First-principles data

With DFT-r2SCAN, we obtain for InPS4 (I-4) a largest longitudinal component of the piezoelectric stress tensor in any direction of 0.15 C/m2, a longitudinal piezoelectric d constant maximised over direction of 4.7 pC/N, a highest shear-mode piezoelectric charge coefficient of 20.1 pC/N, an absolute value of the hydrostatic piezoelectric charge coefficient of 0.0 pC/N, a largest longitudinal open-circuit electric field per unit uniaxial stress of 61.3 mV m/N and a highest thickness coupling coefficient k_t² of 0.6 %. Calculations on ordered Mg₀.₂Zn₀.₈Te (P3m1) with r2SCAN+rVV10 and r2SCAN yield a largest longitudinal component of the piezoelectric stress tensor in any direction of 0.09 C/m2, a longitudinal piezoelectric d constant maximised over direction of 2.1 pC/N, a highest shear-mode piezoelectric charge coefficient of 3.9 pC/N, an absolute value of the hydrostatic piezoelectric charge coefficient of 0.8 pC/N, a largest longitudinal open-circuit electric field per unit uniaxial stress of 24.7 mV m/N and a highest thickness coupling coefficient k_t² of 0.1 %. With DFT-r2SCAN, we obtain for Ta9NbO25 (I-4) a largest longitudinal component of the piezoelectric stress tensor in any direction of 0.10 C/m2, a longitudinal piezoelectric d constant maximised over direction of 1.0 pC/N, a highest shear-mode piezoelectric charge coefficient of 2.0 pC/N, an absolute value of the hydrostatic piezoelectric charge coefficient of 0.0 pC/N, a largest longitudinal open-circuit electric field per unit uniaxial stress of 3.2 mV m/N and a highest thickness coupling coefficient k_t² of 0.0 %. Calculations on Cd3O2S (Cc) with DFT-r2SCAN yield a largest longitudinal component of the piezoelectric stress tensor in any direction of 0.82 C/m2, a longitudinal piezoelectric d constant maximised over direction of 16.5 pC/N, a highest shear-mode piezoelectric charge coefficient of 28.4 pC/N, an absolute value of the hydrostatic piezoelectric charge coefficient of 0.7 pC/N, a largest longitudinal open-circuit electric field per unit uniaxial stress of 133 mV m/N and a highest thickness coupling coefficient k_t² of 5.2 %.